- PdAgAu (C2/m): r2SCAN real dielectric function ε1(633 nm) -7.4, imaginary permittivity ε″ at 633 nm 18